Simulation summary

GaAlP2 in P3m1 / DFT (PBEsol) / mean atomic volume: 20.3 Å3/atom
CuAu-type NbIr / r2SCAN meta-GGA / E$_{f}$: -0.58 eV per atom
fcc titanium, -0.8% (111) biaxial strain / r2SCAN meta-GGA / calculated electronic band gap: 0.00 eV; vs experiment: unstrained Ti (hexagonal): band gap = 0 eV (a metal, no gap)
cubic ZrPtGe in F-43m, cubic / HSE06@PBE / calculated smallest valence-to-conduction band gap at the same k-point: 2.395 eV